First-principles data

transition-state theory on HSE06-D3(BJ)//r2SCAN+rVV10 predicts that the reaction O-H* + Si2Cl6 → O-Si(SiCl3)Cl2* + HCl (first ligand exchange; SiCl3 = trichlorosilyl) on dried amorphous SiO2, with strained, exposed Si and 1.4 free OH per nm² (A_cell = 1.45 nm²) (remark: r2SCAN+rVV10 missed its lab check on barriers; one patch of a glass that a learned potential made) has a log10(r/s⁻¹) per free site from the gas at 1 Torr and 100 °C of -1.7, a log10(r/s⁻¹) per free site from the gas at 1 Torr and 200 °C of -1.6, a log10(r/s⁻¹) per free site from the gas at 1 Torr and 300 °C of -1.5 and a log10(r/s⁻¹) per free site from the gas at 1 Torr and 400 °C of -1.4.